First-principles data

vacant Al site close to the coherent, pseudomorphic Al0.25Ga0.75N/GaN(0001) interface, depth 1.6 Å in Al0.25Ga0.75N from interface 1, GaN Ga-face (0001) contacting Al0.25Ga0.75N, bonded to 4 N; TASK (remark: one site in one model; shallow levels aren't counted; the defect moves or rebonds away from this site); lowest-energy charge state with the Fermi level at the GaN valence band edge: 3 e; stable defect charge state at EF = EC of GaN: -3 e
an O vacancy with added N near the interface of Al2O3 on GaN(0001), 0.8 Å into the amorphous Al2O3 from interface 1, the Ga face, (0001), of GaN against Al2O3; TASK (remark: one site in one model; shallow levels aren't counted); lowest-energy charge state with the Fermi level at the GaN valence band edge: 1 e; stable defect charge state at EF = EC of GaN: -1 e
near-interfacial oxygen vacancy in the Al2SiO5/GaN(0001) system, 3.0 Å deep in amorphous Al2SiO5, from the Ga-face GaN(0001) interface (no. 1), at a site with bonds to 1 Al and 1 Si; HISS (remark: one site in one model; shallow levels aren't counted; includes a wider rearrangement of the stack; a lower structure may be missing); lowest-energy charge state with the Fermi level at the GaN valence band edge: 2 e; stable defect charge state at EF = EC of GaN: 0.00 e
C_N near the SiO2/GaN heterointerface on the polar faces, Ga-face GaN(0001)/SiO2, interface no. 1, 3.9 Å on the GaN side; HSE06 hybrid DFT (remark: one site in one model; shallow levels aren't counted); lowest-energy charge state with the Fermi level at the GaN valence band edge: 1 e; stable defect charge state at EF = EC of GaN: -1 e